When Cu6Zn3Sn3Se4S8 (#8) is calculated with HSE06, the V/N is 21.2 Å^3/atom.
When Na6MgAl4Si13O36 (#5) is calculated with r²SCAN, the V/N is 10.1 Å^3/atom.
When Ca2GaAlO5 (#46) is calculated with r²SCAN, the V/N is 11.8 Å^3/atom.
When Ta5W3 (P4/mmm) is calculated with r²SCAN, the V/N is 17.1 Å^3/atom.